DFT results

Q: What does r²SCAN give for a (110) slab of RhPS in P213, no. 198?
A: The surface energy is 1.82 J/m2.

Q: What does r²SCAN give for a (001) slab of In2Ti5 in C2/m, no. 12?
A: The surface energy is 1.64 J/m2.

Q: What does r2SCAN+U give for a (100) slab of low-temperature V3O5 (remark: may be polar)?
A: The surface energy is 1.30 J/m2.

Q: What does r²SCAN give for a (0001) slab of Bi2FeY6 in P-62m, no. 189?
A: The surface energy is 1.10 J/m2.

Task: estimate the r²SCAN result for a (010) slab of Ga2BaSe4 in Cccm, no. 66.
Answer: surface energy 0.40 J/m2

Q: What does r2SCAN+rVV10 give for a (011) slab of Ba3SiS5 in Pnma, no. 62?
A: The surface energy is 0.55 J/m2.

Q: What does r²SCAN give for a (11-20) slab of BiY3O6 in R-3, no. 148?
A: The surface energy is 0.92 J/m2.

Task: estimate the r²SCAN result for the (211) surface of tetragonal BaTiO3 in P4mm.
Answer: surface energy 1.02 J/m2

Task: estimate the r²SCAN result for the (01-12) surface of Fe7PtSe16 in R-3.
Answer: surface energy 0.61 J/m2

Task: estimate the r²SCAN result for a (20-1) slab of CoSc2Ge2 in C2/m, no. 12.
Answer: surface energy 1.12 J/m2

Task: estimate the r²SCAN result for a (100) slab of Al2Ni in I4/mmm, no. 139 (spin polarization neglected).
Answer: surface energy 1.68 J/m2

Q: What does r²SCAN give for a (110) slab of Cu2Ba2O3 in C2/m, no. 12?
A: The surface energy is 0.54 J/m2.